mBEEF run on rhombohedral GeSb (R3m), in the unit cell of SiSb finished: N(E) within ~0.2 eV of EF = 0.053 states/eV per atom
PBEsol+DMFT run on tetragonal CrPt6V (P4/mmm) finished: computed band gap Eg = 0.00 eV
r2SCAN run on Ba3Bi2S7 (I4/mmm) finished: N(E) within ~0.4 eV of EF = 0.383 states/eV per atom
rigid-ion Morse (force field) run on Ca2Zr3O8 (C2/m) finished: V/N = 14.6 Å3/atom
PBEsol run on tetragonal FeYZn5 (P4/mmm) (remark: not the ground state) finished: density = 6.612 g/cm^3, mean nearest-neighbour (NN) spacing = 2.603 Å, lattice parameter along the a axis = 4.262 Å, c lattice constant = 6.521 Å, mean first-shell distance at the Zn site = 2.863 Å
HSE06 run on orthorhombic In2O4Ta (Imma) finished: computed band gap Eg = 0.00 eV
WC run on tetragonal Al2TaZn (I4/mmm) finished: enthalpy of formation = -0.20 eV/atom
r2SCAN run on Ba8Sn3GeP8 (P1), -2.4% biaxial strain in the (001) plane, other dimensions held finished: mean nearest-neighbour (NN) spacing = 2.715 Å, minimum first-shell distance around P = 2.286 Å, maximum distance from P to its first-shell neighbors = 2.475 Å